DFT results

crystal	symmetry	method	remark	harmonic mean of the directional hole effective masses [m_0]
KLiZnSe2	I-4m2	r2SCAN	doubtful	0.940